Computed values

Within DFT-r2SCAN, intermetallic SrCu2Al [R-3m, rhombohedral] is found to have a computed electronic band gap of 0.0 eV.
Within G0W0 with spin-orbit coupling, potassium lanthanum vanadium oxide (K3La2V3O12) [C2/c, monoclinic] is found to have a computed electronic band gap of 6.2 eV.